| formula | case | theory | remark | result |
|---|---|---|---|---|
| clean Ru(0001) | reaction Hf(NMe2)4 → C8H23HfN4* + H* (by C-H scission; Hf(NMe2)4 = tetrakis(dimethylamido)hafnium) at a full inhibitor layer of p-toluidine (bound by toluidine → C7H8N* + ½ H2; 1.9 per nm²), less one molecule per cell,, 1.57 nm² cell, gas at 10 Pa | transition-state theory on r2SCAN+rVV10 | not checked against measurements; with estimated vibrations | Arrhenius activation energy of the surface reaction starting from the adsorbed state at 250 °C 0.28 eV; log10 of the pre-exponential factor for the reaction from the adsorbed state in s⁻¹ at 250 °C 13.1; log10 of the rate constant from the adsorbed state in s⁻¹ at 250 °C 10.4; log10 of the reverse rate constant in s⁻¹ at 250 °C 5.2; log10 of the reactive sticking probability at 250 °C 0.0 |
| bare TiN(100) | reaction [C5H7N2]* + Mo(CO)6 → [C5H7N2]Mo(CO)5* + CO at a full inhibitor layer of 1,3-dimethylimidazol-2-ylidene (bound by IMe → C5H7N2* + ½ H2; 3.4 per nm²), 1.78 nm² cell, gas at 10 Pa | transition-state theory on optB88-vdW//r2SCAN+rVV10 | not checked against measurements; from a constrained structure, not a true saddle; its electronic state is in doubt; the adsorbed precursor is ionized, so this holds only at about one per cell; with estimated vibrations | log10 of the rate constant from the adsorbed state in s⁻¹ at 250 °C -22.4 |
| hydroxylated monoclinic HfO₂(1̄11) surface with 2.3 terminal and 2.3 bridging OH groups per nm² | tricarbonyl(trimethylenemethane)ruthenium adsorbed, 1.31 nm² cell, gas at 10 Pa | transition-state theory on r2SCAN+rVV10 | not checked against measurements | log10 θ_eq of the intact molecule at 250 °C, neglecting reactions -5.5 |
| clean Cu(100) | reaction [C6H6N]* + Ru(EtCp)2 → EtCp* + [C6H6N]Ru(EtCp) (Ru(EtCp)2 = bis(ethylcyclopentadienyl)ruthenium) at a full inhibitor layer of aniline (bound by aniline → C6H6N* + ½ H2; 3.9 per nm²), 1.01 nm² cell, gas at 10 Pa | transition-state theory on optB88-vdW//r2SCAN+rVV10 | not checked against measurements; a higher saddle may lie on the way; a surface atom is drawn up, over an unknown barrier; an inhibitor lifts off the surface, over an unknown barrier; crowded by its periodic images; from a constrained structure, not a true saddle; the true top may be higher; with estimated vibrations | log10 of the rate constant from the adsorbed state in s⁻¹ at 250 °C -23.2 |
| amorphous SiO₂ film surface with an areal OH density of 4.1/nm² | (ethylcyclopentadienyl)(pyrrolyl)ruthenium adsorbed on a full inhibitor layer of (dimethylamino)trimethylsilane (bound by SiMe3(NMe2) + H* → SiC3H9* + C2H7N; 2.8 per nm²), less one molecule per cell,, 1.45 nm² cell, gas at 10 Pa | transition-state theory on rev-vdW-DF2//r2SCAN+rVV10 | not checked against measurements; one patch of a glass that a learned potential made; the slab has a lower form; with estimated vibrations | log10 θ_eq of the intact molecule at 250 °C, neglecting reactions -8.7 |
| amorphous Al₂O₃ film surface with an areal OH density of 7.2/nm² | reaction O-[C3H9Si]* + WOCl4 → O-WOCl3* + [C3H9Si]Cl at a full inhibitor layer of (dimethylamino)trimethylsilane (bound by SiMe3(NMe2) + H* → SiC3H9* + C2H7N; 2.7 per nm²), less one molecule per cell,, 1.11 nm² cell | ωB97M-V//r2SCAN+rVV10 | not checked against measurements; one patch of a glass that a learned potential made; the slab has a lower form | TS energy relative to separated reactants -0.09 eV; ΔE‡ (from the adsorbed state) 1.34 eV; reaction energy from the separated reactants to the adsorbed products -1.57 eV; reaction energy including product desorption, relative to the separated reactants -0.90 eV |
| clean Ir(111) | MoO2Cl2 adsorbed on a full inhibitor layer of aniline (bound by aniline → aniline*; 1.3 per nm²), 1.59 nm² cell | rev-vdW-DF2//r2SCAN+rVV10 | not checked against measurements | adsorption energy for molecular (undissociated) adsorption, negative if favorable -2.29 eV |
| clean W(110) | WCl5 adsorbed on a full inhibitor layer of aniline (bound by aniline → C6H6N* + ½ H2; 2.7 per nm²), less one molecule per cell,, 1.48 nm² cell | optB88-vdW//r2SCAN+rVV10 | not checked against measurements | adsorption energy for molecular (undissociated) adsorption, negative if favorable -4.54 eV |
| amorphous MoO₃ (OH coverage 4.1 nm⁻²) as native molybdenum oxide, functionalized via O-H* + MoOF₄ → O-MoOF₃* + HF | reaction MoOF3* + H2 → MoHF3(OH)*, 1.46 nm² cell | r2SCAN+rVV10 | not checked against measurements; from a constrained structure, not a true saddle; one patch of a glass that a learned potential made; the precursor's own reaction is doubtful | TS energy relative to separated reactants 2.08 eV |
| (0001) face of beta-Si₃N₄ with a mixed termination of 6.0 Cl and 6.0 NH per square nanometre | reaction Ru(tmm)(CO)3 → Ru(tmm)(CO)2* + CO (Ru(tmm)(CO)3 = tricarbonyl(trimethylenemethane)ruthenium), 1.50 nm² cell | HSE06-D3(BJ)//r2SCAN+rVV10 | not checked against measurements | reaction energy from the separated reactants to the adsorbed products 1.10 eV; reaction energy including product desorption, relative to the separated reactants 1.20 eV; desorption energy of the gaseous by-product 0.10 eV |
| disordered RuO₂ on Ru(0001) with an OH density of 3.8 nm⁻² (ruthenium native-oxide model) | tetrakis(dimethylamido)molybdenum adsorbed, 1.57 nm² cell | transition-state theory on rev-vdW-DF2//r2SCAN+rVV10 | not checked against measurements; includes a change of the surface's moments; includes a rearrangement of the surface; its electronic state is in doubt; one patch of a glass that a learned potential made | Arrhenius E_a for molecular desorption at 250 °C 3.01 eV; log10 of the first-order rate constant for molecular desorption in s⁻¹ at 150 °C -14.1; log10 of the first-order rate constant for molecular desorption in s⁻¹ at 250 °C -7.2; log10 of the first-order rate constant for molecular desorption in s⁻¹ at 350 °C -2.6; log10 of the first-order rate constant for molecular desorption in s⁻¹ at 450 °C 0.7 |
| OH-passivated 4H-SiC(0001) (one Si–OH bond per topmost Si) | tetrakis(ethylmethylamido)hafnium adsorbed, 1.80 nm² cell, gas at 10 Pa | transition-state theory on r2SCAN+rVV10 | not checked against measurements; on the hexagonally stacked one of this polytype's two terraces | log10 θ_eq of the intact molecule at 250 °C, neglecting reactions -8.9 |
| Mo(110)-(2×1)-O (0.5 ML, threefold hollow sites) | reaction C4H9S* → C4H8 + S* + H* at a full inhibitor layer of butanethiol (bound by BuSH → C4H9S* + ½ H2; 5.0 per nm²), 1.82 nm² cell | transition-state theory on optB88-vdW//r2SCAN+rVV10 | r2SCAN+rVV10 missed its lab check on layers' densities and losses; the loss may only thin the layer; with estimated vibrations | log10 of the site-normalised net rate (s⁻¹) at 150 °C, parallel reactions not considered -2.0; log10 of the site-normalised net rate (s⁻¹) at 250 °C, parallel reactions not considered 0.8; log10 of the site-normalised net rate (s⁻¹) at 350 °C, parallel reactions not considered 2.8; log10 of the site-normalised net rate (s⁻¹) at 450 °C, parallel reactions not considered 4.2 |